Simulation summary

DD-PBE0 predicts that an interstitially incorporated O₂ molecule in amorphous InGaZnO₄ prepared by melt quenching at 270 K/ps (mean over sites beside voids, Fermi level at the conduction band minimum, against O2 gas) (remark: a learned potential made the glass; not checked against measurements, and a related check on crystals missed; without dispersion) has an E^f (q = 0) of 0.74 eV, an E^f (q = -1) of -0.45 eV and an E^f (q = -2) of -1.25 eV.
DFT (r2SCAN) predicts that interstitially incorporated H close to where the HfO₂/SiO₂ stack meets a strained Si₀.₅Ge₀.₅(001) layer pseudomorphic to Si (6.7 Å into the Si0.5Ge0.5 from interface 1, the upper (001) face of Si0.5Ge0.5 against SiO2, bonded to 1 Ge + 1 Si at charge +1, bonded to 1 Si at charge -1, Fermi level at the VBM of Si0.5Ge0.5, against H2 molecules) (remark: one site in one model; not checked against measurements) has a defect formation energy E_f for q = 0 of 1.67 eV and a defect formation energy E_f for q = -1 of 1.54 eV.
RPBE//rev-vdW-DF2 gives CH₂CH/Co(0001) (remark: the same calculation in rev-vdW-DF2 missed its lab check) a formation energy ΔEf with respect to gaseous CH₄ and H₂ of 2.70 eV.
optB88-vdW//rev-vdW-DF2 gives Al(CH₃)I/Mo(110) (remark: the same calculation in rev-vdW-DF2 missed its lab check; an adsorbate has partly split; a pose with a barely broken bond is lower; some starts fell apart, so it may be short-lived) a formation energy taking Al(s), CH₄(g), HI(g) and H₂(g) as the reference states of -3.07 eV.
RPBE//rev-vdW-DF2 predicts that Ru(chd)(CO) adsorbed on Al-terminated RuAl(100) (chd: 1,3-cyclohexadiene) (remark: the same calculation in rev-vdW-DF2 missed its lab check) has a formation energy taking Ru(s), CH₄(g), H₂O(g) and H₂(g) as the reference states of 7.98 eV.
DD-PBE0 gives the N_O defect in a-In-Ga-Zn-O with a cation ratio of In:Ga:Zn = 1:2:1 (at an O site originally bonded to Zn at 1.99 Å, In at 2.16 Å, Ga at 2.18 Å, In at 2.23 Å, Fermi level at the conduction band minimum, against ½N2 and ½O2) (remark: a learned potential made the glass; not checked against measurements, and a related check on crystals missed; one site in one model) an E^f (q = +1) of 7.11 eV and an E^f (q = -1) of 3.52 eV.
hybrid DFT (HSE06) gives amorphous indium gallium oxide (In:Ga = 1:2) with self-trapped holes forming a peroxide defect of charge +2 (on atoms within a few Å of an O site at the top of the valence band, originally bonded to Ga at 1.80 Å, In at 2.13 Å, In at 2.20 Å, Fermi level at the conduction band minimum, against the perfect film) (remark: a learned potential made the glass; not checked against measurements, and a related check on crystals missed; one site in one model) an E^f (q = +2) of 3.37 eV.
DD-PBE0 gives the N_O defect in a-In-Ga-Zn-O with a cation ratio of In:Ga:Zn = 1:1:2 (at an O site originally bonded to In at 2.04 Å, Zn at 2.07 Å, Zn at 2.10 Å, In at 2.17 Å, Fermi level at the conduction band minimum, against ½N2 and ½O2) (remark: a learned potential made the glass; not checked against measurements, and a related check on crystals missed; one site in one model) an E^f (q = +1) of 5.69 eV and an E^f (q = -1) of 3.19 eV.
r2SCAN+rVV10//rev-vdW-DF2 predicts that TiBr2 adsorbed on N/Ti-terminated TiN(100) (remark: the same calculation in rev-vdW-DF2 missed its lab check) has an E_form (ref. Ti(s), HBr(g), H₂(g)) of -4.24 eV.
RPBE//rev-vdW-DF2 gives CH3C(C)C(CH)CH3 adsorbed on Ru(10-11) (remark: the same calculation in rev-vdW-DF2 missed its lab check) a formation energy ΔEf with respect to gaseous CH₄ and H₂ of 5.64 eV.
optB88-vdW//rev-vdW-DF2 predicts that SiCl₂I on Si-terminated Mo₃Si(110) (remark: the same calculation in rev-vdW-DF2 missed its lab check) has a formation energy relative to HCl(g), SiH₄(g), HI(g) and H₂(g) of -4.06 eV.
RPBE//rev-vdW-DF2 gives CNH₂ on the Hf/N-terminated (100) surface of HfN (remark: the same calculation in rev-vdW-DF2 missed its lab check; the program warned about an electronic state) an energy of formation from CH₄(g), NH₃(g) and H₂(g) of 3.17 eV.
optB88-vdW//rev-vdW-DF2 predicts that IrF on H-precovered Ir(211) (5.5 H/nm²) (1.09 nm² cell) (remark: the same calculation in rev-vdW-DF2 missed its lab check on clean surfaces) has an E_form (ref. Ir(s), HF(g), H₂(g)) of 0.29 eV and a shift in adsorption energy vs. the clean surface (positive if weaker) of 0.60 eV.
DD-PBE0 gives the F_O defect in a-In-Ga-Zn-O with a cation ratio of In:Ga:Zn = 1:3:2 (at an O site originally bonded to Ga at 1.84 Å, Zn at 1.89 Å, In at 2.16 Å, Fermi level at the conduction band minimum, against ½F2 and ½O2) (remark: a learned potential made the glass; not checked against measurements; one site in one model; may include the glass's own relaxation; the ion has left its site, so it's more like an interstitial near a neutral vacancy) an E^f (q = -1) of -0.31 eV.
DD-PBE0 gives (O₂)_i in a-InZnO (In:Zn = 1:5) (mean over sites beside voids, Fermi level at the conduction band minimum, against O2 gas) (remark: a learned potential made the glass; not checked against measurements, and a related check on crystals missed; without dispersion) an E^f (q = -1) of 0.27 eV and an E^f (q = -2) of -0.40 eV.
HSE06 (relaxed in HSE06) predicts that amorphous indium zinc oxide (In:Zn = 2:1 in atomic ratio) with interstitial fluorine (at a site where it rests at charge -1 as a fluoride ion, with F bonded to In at 2.15 Å, In at 2.29 Å, Fermi level at the conduction band minimum, against ½F2) (remark: a learned potential made the glass; not checked against measurements; one site in one model) has an E^f (q = -1) of -3.23 eV.
optB88-vdW//rev-vdW-DF2 gives Rh(C₂H₅)(CO)₂ on the Al/Rh-terminated (110) surface of RhAl (remark: the same calculation in rev-vdW-DF2 missed its lab check) a formation energy taking Rh(s), CH₄(g), H₂O(g) and H₂(g) as the reference states of 3.51 eV.
optB88-vdW//rev-vdW-DF2 predicts that PF/Rh(111) (remark: the same calculation in rev-vdW-DF2 missed its lab check) has an energy of formation from HF(g), PH₃(g) and H₂(g) of -2.59 eV.
optB88-vdW//rev-vdW-DF2 gives Mo(NH₃)Br/β-Mo₂N(001) (mixed Mo/N termination) (remark: the same calculation in rev-vdW-DF2 missed its lab check) a formation energy taking Mo(s), HBr(g), NH₃(g) and H₂(g) as the reference states of -1.82 eV.
r2SCAN+rVV10//rev-vdW-DF2 predicts that CH3CH2CHC adsorbed on Si-terminated tetragonal WSi2(112) (remark: the same calculation in rev-vdW-DF2 missed its lab check) has a formation energy ΔEf with respect to gaseous CH₄ and H₂ of 3.49 eV.
rev-vdW-DF2 gives c-[CH₂CH₂CH₂CH₂CH₂CH] adsorbed on Mo₅Si₃(110) with Si termination (remark: this method missed its lab check) a formation energy ΔEf with respect to gaseous CH₄ and H₂ of 3.68 eV.
DFT (r2SCAN) gives the F_O defect in a-In-Ga-Zn-O with a cation ratio of In:Ga:Zn = 2:3:1 (at an O site originally bonded to Ga at 1.84 Å, Ga at 1.87 Å, In at 2.07 Å, Fermi level at the conduction band minimum, against ½F2 and ½O2) (remark: a learned potential made the glass; not checked against measurements; one site in one model) an E^f (q = +1) of -0.64 eV.
r2SCAN+rVV10//rev-vdW-DF2 predicts that CH₂C adsorbate on Ni-terminated δ-Ni₂Si(100) (lattice axes b < a < c) (remark: the same calculation in rev-vdW-DF2 missed its lab check) has a formation energy ΔEf with respect to gaseous CH₄ and H₂ of 2.48 eV.
optB88-vdW//rev-vdW-DF2 gives Si-terminated PtSi(011) slab (axes b < a < c) carrying adsorbed CH₃CHC (remark: the same calculation in rev-vdW-DF2 missed its lab check; the surface itself rearranges) a formation energy ΔEf with respect to gaseous CH₄ and H₂ of 3.34 eV.
r2SCAN+rVV10//rev-vdW-DF2 predicts that CH₃CHCHC on the Al/Sc-terminated (111) surface of Al₃Sc (remark: the same calculation in rev-vdW-DF2 missed its lab check) has a formation energy ΔEf with respect to gaseous CH₄ and H₂ of 4.42 eV.
HISS gives Cl_i in amorphous Ga₂O₃ (at a site where it rests at charge -1 as a chloride ion, with Cl bonded to Ga at 2.35 Å, Ga at 2.55 Å, Fermi level at the conduction band minimum, against ½Cl2) (remark: a learned potential made the glass; not checked against measurements; one site in one model) an E^f (q = -1) of -1.22 eV.
rev-vdW-DF2 predicts that CH₃CCHCCH₃ on the Co/Si-terminated (110) surface of CoSi₂ (remark: this method missed its lab check) has a formation energy ΔEf with respect to gaseous CH₄ and H₂ of 3.38 eV.
RPBE//rev-vdW-DF2 predicts that CH2NH2 adsorbed on Si-terminated hexagonal MoSi2(10-11) (remark: the same calculation in rev-vdW-DF2 missed its lab check; the surface itself rearranges) has an energy of formation from CH₄(g), NH₃(g) and H₂(g) of 1.14 eV.
hybrid DFT (HSE06) gives a-HfO₂/a-InGa₃Zn₂O₈ interface with a nearby oxygen vacancy (1.0 Å into the amorphous HfO2 from interface 1, at a site bonded to 3 Hf, Fermi level at the VBM of amorphous InGa3Zn2O8, against O2 molecules) (remark: one site in one model; not checked against measurements) a defect formation energy E_f for q = +1 of 2.50 eV and a defect formation energy E_f for q = 0 of 6.43 eV.
rev-vdW-DF2 gives CH3C adsorbed on Al-terminated θ-CuAl2(001) (remark: this method missed its lab check) a formation energy ΔEf with respect to gaseous CH₄ and H₂ of 1.51 eV.
hybrid DFT (HSE06) predicts that the N_O defect in a-In-Ga-Zn-O with a cation ratio of In:Ga:Zn = 1:4:1 (at an O site originally bonded to Ga at 1.83 Å, Ga at 1.87 Å, In at 2.25 Å, Fermi level at the conduction band minimum, against ½N2 and ½O2) (remark: a learned potential made the glass; not checked against measurements, and a related check on crystals missed; a single hole may be bound too weakly; one site in one model) has an E^f (q = 0) of 4.59 eV.
hybrid DFT (HSE06) gives a-In-Ga-Zn-O (In:Ga:Zn = 3:1:2) containing an O_i defect (at a site where it rests at charge 0 as a peroxide ion, with O bonded to Ga at 1.92 Å, Zn at 1.98 Å, and O bonded to Ga at 2.02 Å, Ga at 2.09 Å, Fermi level at the conduction band minimum, against ½O2) (remark: a learned potential made the glass; not checked against measurements, and a related check on crystals missed; a single hole may be bound too weakly; one site in one model) an E^f (q = -1) of 1.09 eV.